## clean Mo(110) vs. a-Si3N4, σ(NH2) = 4.3 nm⁻², σ(NH) = 4.3 nm⁻², initial uptake of MoO2Br2 after the inhibitor aniline (100 Pa; a layer with a one-molecule gap in each cell wherever it stays), partial pressure of the precursor: 10 Pa
transition-state theory on optB88-vdW//r2SCAN+rVV10 (no better than guessing on published processes) results
remark: r2SCAN+rVV10 missed its lab check on sticking probabilities; first steps on ideal surfaces, not a film's selectivity; one patch of a glass that a learned potential made; the slab has a lower form; this approach missed its lab check on selectivity; uptake on Mo(110) may be too high
log10 of the uptake rate on Mo(110) over that on Si3N4 (250 °C): 0.0
log10 of the uptake rate on Mo(110) over that on Si3N4 (400 °C): 0.0
log10 of the uptake rate on Mo(110) over that on Si3N4 (550 °C): 0.1